First-principles data

Zr₃Cu₂In₃ (P6̄2m) was studied in r2SCAN, where its DOS at the Fermi level equals 0.73 per eV per atom.
Within r2SCAN, Mn4SiSb2 (I4/mcm) is found to have a DOS at the Fermi level of 0.49 per eV per atom.
ScMnZn₄ (F4̄3m) was studied in r2SCAN, where its DOS at the Fermi level equals 0.43 per eV per atom.
CaYAg₂Ga₄ (Amm2) was studied in r2SCAN, where its DOS at the Fermi level equals 0.27 per eV per atom.
Within r2SCAN, Pd₃BiSe (Imma) is found to have a DOS at the Fermi level of 0.51 per eV per atom.
Within r2SCAN, Ti₃Ru₂Ag (P4/mmm) is found to have a DOS at the Fermi level of 0.70 per eV per atom.
ZrNiRhSi₂ (I4̄m2) was studied in r2SCAN, where its DOS at the Fermi level equals 0.48 per eV per atom.
Mn2NbSi (Fm-3m) was studied in r2SCAN, where its DOS at the Fermi level equals 0.34 per eV per atom.
La7Ru2Ag2 (Cmmm) was studied in r2SCAN, where its DOS at the Fermi level equals 0.97 per eV per atom.
RuIn₂ (P4/mmm) was studied in r2SCAN, where its DOS at the Fermi level equals 0.42 per eV per atom.
Within r2SCAN, Tl2Ag2F7 (Cmmm) is found to have a DOS at the Fermi level of 0.11 per eV per atom.
Y2GeP (Cmcm) was studied in r2SCAN, where its DOS at the Fermi level equals 0.32 per eV per atom.